When a 2D sheet of HfSe₂Te₂Zr [Pm, #6] (2 ML) is calculated with r2SCAN+D3(BJ), the mean nearest-neighbour (NN) spacing is 2.741 Å, the distance between the outermost atomic planes is 9.952 Å and the average spacing between adjacent layers is 6.444 Å.

When a (110) slab of BaInO₅Ta (thickness t ≈ 11 Å (ordered-cell indices), Pb substitution at the outermost Ba sites) is calculated with PBEsol, the mean nearest-neighbour (NN) spacing is 2.022 Å, the distance between the outermost atomic planes is 9.015 Å and the separation between a replacement atom and the closest atom in the rest of the thin film is 2.284 Å.

When AlB2-type B₂Ti (101̄1) [P6/mmm, #191] (6.1 Å slab) is calculated with r2SCAN, the mean nearest-neighbour (NN) spacing is 1.905 Å, the slab thickness between the outermost nuclei is 4.543 Å and the separation of the closest pair of atoms is 1.701 Å.

When full-Heusler AuBa₂Sb (110) (14.3 Å slab) is calculated with HSE06, the mean nearest-neighbour (NN) spacing is 3.479 Å, the slab thickness between the outermost nuclei is 11.66 Å and the separation of the closest pair of atoms is 3.419 Å.

We ran r2SCAN on GaRu₄Sc₅ (110) [P4/mmm, #123] (9.1 Å slab) and found that its mean nearest-neighbour (NN) spacing is 2.696 Å, its slab thickness between the outermost nuclei is 7.069 Å and its separation of the closest pair of atoms is 2.612 Å.

We ran r2SCAN on AuNb₂ (100) [P4/nmm, #129] (6.7 Å slab) and found that its mean nearest-neighbour (NN) spacing is 2.702 Å, its slab thickness between the outermost nuclei is 5.119 Å and its separation of the closest pair of atoms is 2.615 Å.

When the (110) surface of Ca2MgWN4 [Pmn21] (9.5 Å film) is calculated with HSE06, the mean nearest-neighbour (NN) spacing is 1.990 Å, the slab thickness between the outermost nuclei is 8.070 Å and the separation of the closest pair of atoms is 1.846 Å.

When the (010) surface of RaN2 [C2/c] (4.5 Å film) is calculated with r2SCAN, the mean nearest-neighbour (NN) spacing is 1.751 Å, the slab thickness between the outermost nuclei is 2.856 Å and the separation of the closest pair of atoms is 1.229 Å.

When the (100) surface of HfNiGe2 [Pmn21] (5.8 Å film) is calculated with r2SCAN, the mean nearest-neighbour (NN) spacing is 2.459 Å, the slab thickness between the outermost nuclei is 4.472 Å and the separation of the closest pair of atoms is 2.269 Å.

When Cr₃W (110) [Fm3̄m, #225] (8.2 Å slab) is calculated with PBEsol, the mean nearest-neighbour (NN) spacing is 2.426 Å, the slab thickness between the outermost nuclei is 6.232 Å and the separation of the closest pair of atoms is 2.404 Å.

We ran r2SCAN on Co₉MoTa₂ (0001) [P3̄m1, #164] (6.2 Å slab) and found that its mean nearest-neighbour (NN) spacing is 2.499 Å, its slab thickness between the outermost nuclei is 4.197 Å and its separation of the closest pair of atoms is 2.480 Å.

When a (0001) film of Mn2Ga2Si (about 10 Å thick (on the ordered crystal's own axes), with In for the outermost Ga) is calculated with PBEsol, the mean nearest-neighbour (NN) spacing is 2.468 Å, the distance between the outermost atomic planes is 9.483 Å and the separation between a replacement atom and the closest atom in the rest of the thin film is 2.807 Å.

When In₃Ir (010) [Cmcm, #63] (9.6 Å slab) is calculated with r2SCAN, the mean nearest-neighbour (NN) spacing is 2.765 Å, the slab thickness between the outermost nuclei is 8.462 Å and the separation of the closest pair of atoms is 2.736 Å.

We ran HSE06 on Mg₂Te₃Zn (010) [Cc, #9] (13.4 Å slab) and found that its mean nearest-neighbour (NN) spacing is 2.679 Å, its slab thickness between the outermost nuclei is 11.72 Å and its separation of the closest pair of atoms is 2.593 Å.

We ran r2SCAN on the (11-20) surface of Y3AuZn2 [P-3m1] (5.0 Å film) and found that its mean nearest-neighbour (NN) spacing is 2.905 Å, its slab thickness between the outermost nuclei is 2.652 Å and its separation of the closest pair of atoms is 2.850 Å.

When Ni₃O₆Tl (010) [C2/m, #12] (16.9 Å slab) is calculated with r2SCAN, the mean nearest-neighbour (NN) spacing is 1.937 Å, the slab thickness between the outermost nuclei is 15.36 Å and the separation of the closest pair of atoms is 1.775 Å.